- Ag6Ba5C32 (space group P2/m, monoclinic): r²SCAN magnetization M 0.00 μB/atom
- MgCa2TeSe2 (space group Immm, orthorhombic): r2SCAN+rVV10 magnetization M 0.00 μB/atom